Calculated properties

ωB97X-D3(BJ) gives gaseous GaCl(PH3)⁻ (doublet, anion of: chloro(phosphine)gallium) a ZPE of 0.722 eV, a harmonic wavenumber of the lowest-frequency vibration of 94 cm-1 and an ω_max (harmonic) of 2462 cm-1. ωB97X-D3(BJ) gives gaseous Ir(CO)(PMe3)⁺ (singlet, cation of: carbonyl(trimethylphosphine)iridium) a ZPE of 3.392 eV. ωB97X-D3(BJ) gives gaseous Co(SiCl3)(CO)4⁻ (doublet, anion of: tetracarbonyl(trichlorosilyl)cobalt) a ZPE of 1.013 eV. ωB97X-D3(BJ) gives gaseous NiH (name: nickel monohydride) a ZPE of 0.117 eV and a harmonic frequency ω_e of 1882 cm-1.